a free-standing (110) film of 6 cation layers cut from rutile (P42/mnm) TiO2, 2×1 cell, bare, doped with 1 Hf for Ti per 38 Å² cell, dopants in the middle layers by LDA on r²SCAN+rVV10 geometries (remark: not checked against measurements) -> solution energy (taking up monoclinic HfO2 and giving off rutile TiO2) 0.514 eV per Hf, vacuum-level step change abs(ΔE_vac(doped) − ΔE_vac(undoped)) 0.21 eV